Calculated properties

- Na2CaAsF [P4/mmm]: r²SCAN effective mass of conduction electrons within the a–b plane 0.28 m0, electron effective mass m_e* along the c direction 0.42 m0
- tetragonal Ba2Ag4Zn3In [P-4m2]: r²SCAN ρ × λ (worst axis) 30.7 ×10⁻¹⁶ Ω m²